When a neutral interstitial Li atom in Pt3ZrS2Se6 in P3m1 (vs. pure elements, 36 atoms/cell) is calculated with MS1 (remark: doubtful: it includes the strain energy of another functional's geometry), the formation enthalpy is -1.38 eV.

When a (100)-oriented CuIr2Nb surface in I4/mmm (t_film = 5.9 Å) is calculated with r²SCAN, the average nearest-neighbor distance ⟨d_NN⟩ is 2.624 Å, the slab thickness d between the centres of the outermost atoms is 4.143 Å and the shortest interatomic contact is 2.607 Å.

We ran GGA-PBEsol on a neutral Ga-on-Cu antisite in Ga8Cu4Y in C2/m (vs. pure elements, 26 atoms/cell) and found that its formation enthalpy is 1.03 eV.

We ran r²SCAN on Cu8Pt in I4/mmm and found that its cell length a is 7.682 Å and its lattice parameter c is 3.650 Å.